Simulation summary

orthorhombic SnZnN₂ (Pna2₁) by r2SCAN => density ρ 6.53 g/cm^3, signed distance to the hull of all other phases (positive above) -69 meV per atom, energy of cohesion 3.64 eV/atom